zinc-blende GaAs (space group F-43m), interstitial Ti, charge +2, spin 1, about C3v symmetry, nucleus: Ti with 4 Ga at 2.66 to 2.71 Å and 6 As at 2.79 to 2.87 Å, part of the defect and with the most spin
functional: r2SCAN on HSE06 geometries
remark: transition-metal guests' couplings missed their lab check; the orbital term is left out, and may be large; in a test radical the isotropic part was over 25% off the all-electron value
axial component of the ⁴⁷Ti hyperfine tensor, (A∥ − a$_{iso}$)/2: 3.21 MHz

rutile titania (space group #136), Pt$_{Ti}$ center, charge -1, spin 1/2, about D2h symmetry, nucleus: Ti with 6 O at 1.88 to 1.99 Å, 3.58 Å from the atom with the most spin, mean of 4 alike
functional: DD-PBE0 on HSE06 geometries
remark: hardly checked against measurements for such a metal; the orbital term is left out, and may be large
axial component of the ⁴⁷Ti hyperfine tensor, (A∥ − a$_{iso}$)/2: 1.64 MHz

HfO2 (space group Pca21), Ti on Hf's site, charge +2, spin 1, about C1 symmetry, nucleus: Ti with 7 O at 1.91 to 2.25 Å, part of the defect, 2.25 Å from the atom with the most spin
functional: DD-PBE0 on HSE06 geometries
remark: transition-metal guests' couplings missed their lab check; a lower, rearranged state exists; the electron may be partly the host's own; the orbital term is left out, and may be large
axial component of the ⁴⁷Ti hyperfine tensor, (A∥ − a$_{iso}$)/2: 0.10 MHz

magnesia, Ti$_{Mg}$-H$_{i}$ pair, charge -1, spin 1, about C3v symmetry, nucleus: Ti with 1 H at 1.69 Å and 6 O at 2.23 to 2.25 Å, part of the defect and with the most spin
functional: DD-PBE0 on HSE06 geometries
remark: transition-metal guests' couplings missed their lab check; the orbital term is left out, and may be large
axial component of the ⁴⁷Ti hyperfine tensor, (A∥ − a$_{iso}$)/2: 4.16 MHz

4H-silicon carbide, F$_{C}$-Ti$_{Si}$ pair, 4H polytype, charge 0, spin 1/2, on the hexagonal site of Si and the quasi-cubic site of C, about Cs symmetry, nucleus: Ti with 3 C at 1.99 to 2.08 Å and 1 F at 2.02 Å, part of the defect and with the most spin
functional: r2SCAN on HSE06 geometries
remark: transition-metal guests' couplings missed their lab check; the orbital term is left out, and may be large; in a test radical the isotropic part was over 25% off the all-electron value
axial component of the ⁴⁷Ti hyperfine tensor, (A∥ − a$_{iso}$)/2: 8.74 MHz

monoclinic ZrO2 (space group P21/c), N on O's site next to Ti on Zr's site, charge +2, spin 1/2, on the O site with 3 Zr at a mean 2.09 Å, about C1 symmetry, nucleus: Ti with 6 O at 1.92 to 2.28 Å and 1 N at 2.02 Å, part of the defect, 2.02 Å from the atom with the most spin
functional: PBEsol on HSE06 geometries
remark: transition-metal guests' couplings missed their lab check; the orbital term is left out, and may be large
axial component of the ⁴⁷Ti hyperfine tensor, (A∥ − a$_{iso}$)/2: -0.44 MHz

HfSiO4 (space group I41/amd), F on O's site next to Ti on Hf's site, charge 0, spin 1/2, about Cs symmetry, nucleus: Ti with 7 O at 2.01 to 2.33 Å, part of the defect and with the most spin
functional: r2SCAN on HSE06 geometries
remark: transition-metal guests' couplings missed their lab check; the orbital term is left out, and may be large; in a test radical the isotropic part was over 25% off the all-electron value
axial component of the ⁴⁷Ti hyperfine tensor, (A∥ − a$_{iso}$)/2: 15.8 MHz

germanium, Ti$_{i}$ center, at the measured lattice, charge +2, spin 1, about C3v symmetry, nucleus: Ti with 10 Ge at 2.57 to 2.93 Å, part of the defect and with the most spin
functional: PBEsol on HSE06 geometries
remark: transition-metal guests' couplings missed their lab check; the orbital term is left out, and may be large
axial component of the ⁴⁷Ti hyperfine tensor, (A∥ − a$_{iso}$)/2: 1.88 MHz